DFT results

Q: What does r²SCAN+rVV10 give for the reaction OH* + CF3COOH → O2CCF3* + H2O (surface group's replacement) on hydroxylated MgO(111) with 13.1 bridging OH per nm² (0.91 nm² cell) (remark: the saddle covers only a later part of the step; the saddle may be that of another motion)?
A: The Bader charge of the reacting H atom at the transition state is 0.58 e.

Q: What does scalar-relativistic MP2 give for an isolated neutral C–Tl atom pair (lowest electronic state found, relative to the separate atoms) (remark: not checked against measurements)?
A: The interaction energy (0.6 Å apart) is 446.9 eV and the interaction energy (0.7 Å apart) is 258.0 eV.

Task: estimate the GGA-PBEsol result for a single Bi adatom on Ru(0001), with a quarter layer of O in hcp hollows (2×2) (unreacted with the surface) (remark: the same calculation in r2SCAN+rVV10 missed its lab check).
Answer: binding energy against the free atom (positive if bound) 4.06 eV

Q: What does r²SCAN+rVV10 give for one Sn atom on free-standing monolayer 1T-PtSe2 with one Se vacancy in the upper face (where it lands from below) (remark: this method missed its lab check)?
A: The height above the sheet's mid-plane is -2.65 Å.

Q: What does HSE06 ΔSCF on r²SCAN geometries give for the H_i-O_i associate in hexagonal La2O3 (charge +1, on the O site with 6 La at 2.73 Å, atom: O with 1 H at 0.98 Å, 6 La at 2.74 to 2.99 Å and 1 O at 3.40 Å, 1.0 Å from the defect) (remark: such values missed their lab check)?
A: The core-level O 1s binding-energy shift (relative to the same site in the perfect crystal) is 3.00 eV and the core-level O 1s binding-energy shift (relative to the mean over O's sites in the perfect crystal) is 2.74 eV.

Q: What does LAK ΔSCF on r²SCAN geometries give for an O atom (of a hydroxyl; neighbours Zn at 1.97 Å (which has 3 O), In at 2.15 Å (6 O), In at 2.35 Å (5 O); H at 1.024 Å; 1.02 Å from the defect) at an O vacancy holding two H (charge +2; as one H on metal and a hydroxyl; the missing O was bonded to 1 In, 1 Ga and 2 Zn; nearest metals Zn at 1.7 Å, Ga at 2.0 Å, Zn at 2.1 Å, In at 3.0 Å and Ga at 3.4 Å) in In-Ga-Zn oxide (amorphous, 3:1:2 metal atomic ratio) (remark: a learned potential made the glass; includes a lasting rearrangement of the glass; without the cell's charged background, about 0.2 eV higher per unit of positive charge)?
A: The core-level O 1s binding-energy shift (relative to its element's mean in the defect-free film) is 1.31 eV.

Q: What does r²SCAN+rVV10 give for a single Cu adatom on Si(100)-(2×1), with one NH2 and one H on each dimer, and every NH2 on the same side of the row (unreacted with the surface) (remark: this method missed its lab check; an atom lies within the surface)?
A: The binding energy against the free atom (positive if bound) is 2.29 eV.

Q: What does HSE06 give for the C_Al-V_Al associate in corundum (Al2O3) (charge +2, spin 2, about C1 symmetry, nucleus: Al with 6 O at 1.89 to 1.94 Å, part of the defect, 3.69 Å from the atom with the most spin) (remark: the ground state is unsure; the isotropic part lacks core polarization)?
A: The isotropic ²⁷Al hyperfine coupling a is -0.18 MHz and the axial ²⁷Al hyperfine coupling b (A∥ = a + 2b) is 0.19 MHz.

Q: What does RPBE//r²SCAN+rVV10 give for the etch step Br2(g) → Br (on 1 Hf and 1 O) + Br (on 2 Hf) (Br2 breaking its Br-Br bond) on clean monoclinic HfO2(001) surface (1.06 nm² cell) (remark: not checked against measurements; a higher saddle may lie on the way; the saddle covers only a later part of the step; the surface is metastable, as it has a lower form)?
A: The activation barrier (from the adsorbed state) is 0.38 eV and the transition-state energy (relative to the separated reactants) is 0.04 eV.

Q: What does DD-PBE0 give for F_O in amorphous In-Ga-Zn-O (In:Ga:Zn = 1:1:4) (Fermi level at the conduction band minimum, against ½F2 and ½O2) (remark: a learned potential made the glass; not checked against measurements)?
A: The standard deviation over sites of the formation energy (charge +1) is 0.30 eV.

Q: What does rev-vdW-DF2//r²SCAN+rVV10 give for the reaction MoO2Cl2 → MoO2Cl* + Cl* at a full inhibitor layer of pyridine (bound by pyridine → C5H4N* + H*; 3.8 per nm²), less one molecule per cell, on bare C54-TiSi2(001) (1.57 nm² cell) (remark: not checked against measurements; other bonds change too; the slab has a lower form)?
A: The reaction energy (from the separated reactants to the adsorbed products) is -4.51 eV.

Q: What does r²SCAN ΔSCF on r²SCAN+rVV10 geometries give for an N atom (in C8H23HfN4; bonded to 2 C and Hf) of reacted Hf(NMe2)4 (split into C8H23HfN4 (on W) and H (on W)) on bare W(110) (coverage 0.88 per nm²) (remark: its lab check passed, but had no case like this; other products may be lower; the hole is probably overscreened in this small cell; a charge-transfer final state, so the main line may lie higher)?
A: The core-level N 1s binding energy (from the Fermi level, calibrated to one measured line) is 398.18 eV.

Q: What does CCSD(T)//PBE0-D3(BJ) give for the gas-phase reaction SeBr → Se + Br?
A: The bond dissociation enthalpy at 298 K is 214.2 kJ/mol.

Q: What does LDA on PBEsol geometries give for random vacancies on the Al sublattice of Al3Lu intermetallic [Pm-3m] (5.8 per 100 lattice sites, or 8% of the Al sites)?
A: The density of states at the Fermi level is 0.35 states/(eV atom).

Q: What does PBEsol ΔSCF on r²SCAN+rVV10 geometries give for a C atom (in C12H15HfO; bonded to 3 C and Hf; one of 2 alike) of the adsorbed product of the step O-Hf(MeCp)2(OMe)* + H2O + H2O → O-Hf(MeCp)2(OH)* + MeOH + H2O (earlier: Hf(MeCp)2Me(OMe) binds at O-H and loses Me as CH4) on α-cristobalite SiO2(101) with 4.9 single silanols per nm² (coverage 0.61 per nm²) (remark: not checked against measurements; the product may have lower forms)?
A: The core-level C 1s binding-energy shift (relative to C bonded to 3 C and Hf in gaseous Hf(MeCp)2Me(OMe)) is 0.49 eV.

Q: What does HSE06 on r²SCAN geometries give for an O atom (bonded to 2 In and 2 Zn; 3.24 Å from the defect) at an O vacancy (charge 0; the missing O was bonded to 2 In and 1 Zn; nearest metals In at 1.4 Å, In at 2.1 Å, Zn at 2.2 Å, In at 3.2 Å and Zn at 3.3 Å) in amorphous In-Ga-Zn oxide (In:Ga:Zn = 5:1:3) (remark: such values missed their lab check; a learned potential made the glass)?
A: The quadrupole coupling C_Q of ¹⁷O is 5.55 MHz.

Task: estimate the r²SCAN ΔSCF on r²SCAN+rVV10 geometries result for a surface Al atom (bonded to 6 Ni and 4 Al, and to Cl of the adsorbate; 0.1 Å below the adsorbate-free surface's top heavy atom; one of 3 alike) beside reacted WCl6 (split into Cl4W (on Al and Ni) and 2 × Cl (on Al and Ni)) on clean NiAl(110) slab (coverage 1.08 per nm²) (remark: its lab check passed, but had no case like this; its calibration, in a metal, may not carry over; other products may be lower).
Answer: core-level Al 2p3/2 binding energy (from the Fermi level, calibrated to one measured line) 72.88 eV

Q: What does DD-r²SCAN give for the Hg_Al defect in wurtzite AlN [P63mc] (net spin 2 μB at charge +1 and 1 μB at charge 0)?
A: The transition level above valence band (+1/0) is 1.06 eV and the transition level below conduction band (+1/0) is 5.58 eV.

Q: What does r²SCAN+rVV10 give for a rearranged form of fluorinated monoclinic ZrO2(-111), with F, after replacing 2.3 O per nm² by 2 F each (1.33 nm² cell) (remark: a rebuilt layer, which a real surface needn't reach; from a provisional projection)?
A: The mean F-Zr ICOHP (added F bonded to 2 Zr) is -3.79 eV and the mean F-Zr bond order ICOBI (added F bonded to 2 Zr) is 0.42.

Q: What does rev-vdW-DF2 give for RhCp adsorbed on Si-terminated MnP-type RhSi(011) (axes b < a < c) (remark: this method missed its lab check)?
A: The formation energy (against Rh(s), CH4(g) and H2(g)) is 4.45 eV.

Q: What does HSE06 on r²SCAN+rVV10 geometries give for a parallel bilayer of SnS2 on HfS2 in AbC AbC stacking (sites lettered from the bottom, anions in capitals, strained to a common lattice) (remark: not checked against measurements)?
A: The valence band maximum relative to the vacuum above (at Γ) is -7.082 eV, the share of the valence band maximum on layer 1 from the bottom is 99 %, the share of the valence band maximum on layer 2 from the bottom is 1 %, the conduction band minimum relative to the vacuum above (at M) is -5.047 eV, the share of the conduction band minimum on layer 1 from the bottom is 67 % and the share of the conduction band minimum on layer 2 from the bottom is 33 %.

Task: estimate the GGA-PBEsol result for polar orthorhombic (Pca21) Hf0.5Zr0.5O2 with Ti on 6.25% of the cation sites (clamped to the polar phase's (111) plane at 0% biaxial strain, in its own lowest orientation, one quasi-random Hf15Zr15Ti2O64 cell) (remark: not checked against measurements).
Answer: theoretical band gap (counting any defect levels) 3.0 eV

Q: What does r²SCAN+rVV10 give for an inhibitor layer of benzotriazole (bound by benzotriazole + NH2* → C6H4N3* + NH3) on a-Si3N4 with 4.3 NH2/nm² and 4.3 NH/nm² (1.16 nm² cell, 0.9 molecules per nm²) (remark: one patch of a glass that a learned potential made; the slab has a lower form)?
A: The fraction of the surface covered by the molecules' van der Waals spheres is 0.25, the diameter of the widest opening is 9.0 Å and the mean height of the molecules' top atoms above the surface is 4.6 Å.

Q: What does GGA-PBEsol give for the coincidence interface of Ru(0001) with N-terminated wurtzite AlN(000-1) (matched at 4:3 surface cells, rotated by 30°, AlN strained by 0.5% and 0.5%) (remark: the same calculation in r2SCAN missed its lab check; an idealized interface)?
A: The work of adhesion is 3.98 J/m².

Task: estimate the PBEsol with a finer k-mesh on r²SCAN+rVV10 geometries result for t-KNbO3(001) (space group P4mm) between Co-terminated CoAl(001) electrodes in short circuit (17 cation planes thick, ending in NbO2, CsCl-type CoAl strained to fit the film, abrupt single-domain model) (remark: the same calculation in r2SCAN+rVV10 missed its lab check; sensitive to the k-mesh; carriers spilled into the film in r2SCAN+rVV10, so barriers and fields reflect a pinned band edge, not the interface; includes any change in the interface's bonding).
Answer: change in the electron barrier on polarization switching (pointing away from the electrode minus toward it) 0.56 eV

Q: What does r²SCAN+rVV10 give for the reaction Si-H + H2 → Si-H + H2 of one molecule with one Si-H bond in hydrogenated amorphous silicon, with 10% H (modelled as H12Si108) (at one 1.5 Å bond picked as typical, with the attacked Si bonded to H at 1.50, Si at 2.38, Si at 2.39 and Si at 2.41 Å, and the leaving H to 1 Si) (remark: this method missed its lab check on reaction energies; a learned potential made the glass; some cells of the glass have a lower form; an exchange, so it measures only a rearrangement of the glass)?
A: The free energy of reaction (each gas at 1 bar, with the by-product removed to the gas, 25 °C) is 0.00 eV, the free energy of reaction (each gas at 1 bar, with the by-product removed to the gas, 400 °C) is 0.00 eV and the free energy of reaction (each gas at 1 bar, with the by-product removed to the gas, 900 °C) is 0.00 eV.

Q: What does BEEF-vdW on rescaled rev-vdW-DF2 geometries give for a single Sn-for-Co substitution 4.3 Å under the mixed Co–Si termination of CoSi(100) (remark: the same calculation in rev-vdW-DF2 missed its lab check on pure metals; the clean slab may be magnetic)?
A: The substitution energy (Sn taken from solid α-Sn, Co returned to ferromagnetic solid Co) is 4.80 eV.

Q: What does PBEsol (partly with r²SCAN force constants) + T-matrix and Boltzmann transport give for the Li_Zn defect in wurtzite ZnO [P63mc] (charge -1, no free-carrier scattering, 1e20 defects/cm³, averaged over directions) (remark: the same calculation in r2SCAN missed its lab check on dopants that give free carriers)?
A: The lattice thermal conductivity at 300 K (with only the defect's mass change) is 41.0 W/(m K).

Q: What does r²SCAN ΔSCF on r²SCAN+rVV10 geometries give for a surface Ru atom (bonded to 6 Al and 4 Ru, and to F of the adsorbate; level with the adsorbate-free surface's top heavy atom; one of 2 alike) beside reacted F2 (split into 2 × F (on Al and Ru)) on clean RuAl(110) slab (coverage 1.00 per nm²) (remark: its lab check passed, but had no case like this; its calibration, in a metal, may not carry over; other products may be lower)?
A: The core-level Ru 3d5/2 binding energy (from the Fermi level, calibrated to one measured line) is 278.54 eV.

Task: estimate the HSE06//r²SCAN+rVV10 result for the removal of one surface atom as H2O(g) on otherwise bare In2O3(111) slab in the bixbyite structure carrying 5.1 adsorbed HF per nm² (1.78 nm² cell) (remark: not checked against measurements; a rebuilt layer, which a real surface needn't reach; an upper bound).
Answer: removal energy (at the easiest site found, with any ligands taken from the surface) 0.89 eV

Task: estimate the RPBE ΔSCF on r²SCAN+rVV10 geometries result for a C atom (bonded to 2 H, O and C) of intact adsorbed EtOH on clean Ir(111) (coverage 0.98 per nm²).
Answer: core-level C 1s binding energy (from the Fermi level, calibrated to one measured line) 285.99 eV

Task: estimate the optB88-vdW//rev-vdW-DF2 result for adsorbed C6H6 on Cu(111) (remark: the same calculation in rev-vdW-DF2 missed its lab check on binding energies).
Answer: harmonic free energy of adsorption at 10 Pa (200 °C) 0.41 eV, harmonic free energy of adsorption at 10 Pa (300 °C) 0.63 eV and harmonic free energy of adsorption at 10 Pa (400 °C) 0.84 eV